DFT results

Within HSEsol, the (010) facet of monocalcium aluminate (CaAl2O4) [P2_1/m] (9.4 Å film) is found to have an electron affinity of 1.01 eV.